BaInSe<sub>2</sub>Br (space group C222<sub>1</sub>, #20) by r2SCAN+rVV10 -> average volume per atom 33.8 Å3/atom
CdI2-type VI2 (space group P-3m1) by r2SCAN+U -> average volume per atom 34.8 Å3/atom
BaCrF<sub>4</sub> (space group I4/mcm, #140) by r2SCAN+U -> average volume per atom 16.9 Å3/atom
half-Heusler LaPdBi by r²SCAN -> average volume per atom 27.8 Å3/atom